glassy nickel-palladium (70 at.% Ni and 30 at.% Pd)
functional: r2SCAN meta-GGA
remark: a learned potential made the glass
mean coordination: 12.2
mean bond length: 2.555 Å